Simulation summary

Q: What does HSE06 give for substitutional nitrogen on the oxygen site (N(O)) (site 2 of 3) in Sr2TiPbO6 (space group #14) (1 of 24 replaced) (remark: doubtful: it includes the strain energy of another functional's geometry)?
A: The substitution energy E_sub is 5.12 eV.

Task: estimate the PBEsol result for substitutional gallium on the zinc site (Ga(Zn)) in Mg2HgZnTe4 (space group #115) (1 of 4 replaced) (remark: doubtful).
Answer: substitution energy E_sub 0.66 eV

Task: estimate the HSE06+D3(BJ) result for substitutional iodine on the selenium site (I(Se)) (next to 3 Ti) in TiSn2S2Se4 (space group #164) (1 of 16 replaced) (remark: doubtful: it includes the strain energy of another functional's geometry).
Answer: substitution energy E_sub 0.03 eV

Q: What does vdW-DF2 give for substitutional titanium on the vanadium site (Ti(V)) in VMo2CrN4 (space group #156) (1 of 4 replaced) (remark: doubtful: it includes the strain energy of another functional's geometry)?
A: The substitution energy E_sub is -0.99 eV.

Task: estimate the PBEsol result for substitutional chlorine on the sulfur site (Cl(S)) in CsCu3S2 (space group #164) (1 of 12 replaced).
Answer: substitution energy E_sub 1.44 eV

Q: What does HSE06 give for substitutional germanium on the silicon site (Ge(Si)) in Ag2CdSiS4 (space group #31) (1 of 4 replaced)?
A: The substitution energy E_sub is 1.02 eV.

Q: What does PET-MAD-S 1.6 (machine-learned potential) give for substitutional indium on the silicon site (In(Si)) in SrRh6Ge3Si (space group #187) (1 of 6 replaced)?
A: The substitution energy E_sub is 2.69 eV.

Task: estimate the PBEsol result for substitutional manganese on the molybdenum site (Mn(Mo)) in beta-Mn-type Mo3Al2C (1 of 12 replaced).
Answer: substitution energy E_sub 0.03 eV

Task: estimate the optB88-vdW result for substitutional chlorine on the oxygen site (Cl(O)) in SrLa2AlO (space group #10) (1 of 6 replaced) (remark: doubtful: it includes the strain energy of another functional's geometry).
Answer: substitution energy E_sub 3.89 eV

Task: estimate the MACE-MPA-0 (machine-learned potential) result for Zr substituting for Nb in TaNbW2 (space group F-43m) (1 in 8).
Answer: substitution energy E_sub 0.68 eV

Task: estimate the PBEsol result for substitutional germanium on the gallium site (Ge(Ga)) in ZnGa2SiAs4 (space group #121) (1 of 10 replaced).
Answer: substitution energy E_sub 1.35 eV

Task: estimate the optB88-vdW result for substitutional antimony on the aluminum site (Sb(Al)) in alpha-titanium aluminum carbide 312 (1 of 8 replaced) (remark: doubtful: it includes the strain energy of another functional's geometry).
Answer: substitution energy E_sub -0.46 eV

Task: estimate the AM05 result for Cd substituting for Ag in Au2AgSn (space group P4/mmm) (1 in 8) (remark: doubtful: it includes the strain energy of another functional's geometry).
Answer: substitution energy E_sub -0.11 eV

Q: What does r2SCAN give for substitutional zirconium on the calcium site (Zr(Ca)) in ordered Ba0.5Sr0.25Ca0.25 (space group #216) (1 of 8 replaced)?
A: The substitution energy E_sub is 2.35 eV.

Task: estimate the r²SCAN+D3(BJ)-ATM result for substitutional mercury on the cadmium site (Hg(Cd)) in ordered Mg0.75Cd0.25O (space group #31) (1 of 4 replaced) (remark: doubtful: it includes the strain energy of another functional's geometry).
Answer: substitution energy E_sub 1.87 eV

Q: What does LDA give for substitutional rhenium on the lithium site (Re(Li)) in antifluorite lithium oxide (1 of 32 replaced) (remark: doubtful: it includes the strain energy of another functional's geometry)?
A: The substitution energy E_sub is 9.49 eV.

Q: What does r²SCAN+rVV10 give for substitutional titanium on the chromium site (Ti(Cr)) in CrGa4 (space group #166) (1 of 5 replaced)?
A: The substitution energy E_sub is 0.86 eV.

Q: What does HSE06 give for substitutional tantalum on the titanium site (Ta(Ti)) in TiNb6Ga (space group #38) (1 of 4 replaced)?
A: The substitution energy E_sub is 0.05 eV.

Q: What does vdW-DF-cx give for substitutional arsenic on the sulfur site (As(S)) (site 2 of 2) in Tl3BS3 (space group #11) (1 of 12 replaced) (remark: doubtful: it includes the strain energy of another functional's geometry)?
A: The substitution energy E_sub is 2.98 eV.

Q: What does PET-OMat-S (machine-learned potential) give for substitutional cadmium on the chromium site (Cd(Cr)) (8-fold site) in Cr4VTe8 (space group #164) (1 of 8 replaced)?
A: The substitution energy E_sub is 0.32 eV.

Task: estimate the HSE06 result for substitutional manganese on the chromium site (Mn(Cr)) (next to 8 Cr) in V3Cr4 (space group #148) (1 of 16 replaced).
Answer: substitution energy E_sub 0.50 eV

Task: estimate the r2SCAN result for substitutional gallium on the zinc site (Ga(Zn)) in Pd7ZnSb2As2 (space group #12) (1 of 4 replaced).
Answer: substitution energy E_sub -0.65 eV

Task: estimate the HSE06 result for substitutional silicon on the gallium site (Si(Ga)) in NbCr4Ga (space group #216) (1 of 4 replaced).
Answer: substitution energy E_sub -0.28 eV

Task: estimate the r2SCAN result for substitutional tantalum on the hafnium site (Ta(Hf)) in hafnium pentatelluride (HfTe5) (space group #63) (1 of 6 replaced) (remark: doubtful: it includes the strain energy of another functional's geometry).
Answer: substitution energy E_sub 2.01 eV